DFT results

Compound; Space group; Method; Highest spin moment of any atom [μB]
tetragonal V2AlO4; I4_1/amd; DFT-r2SCAN; 1.783